DFT results

With HSE06, we obtain for Ra2Sc2O5 in Pbam a calculated least direct gap of 4.20 eV and a calculated band gap with spin-orbit coupling of 3.99 eV.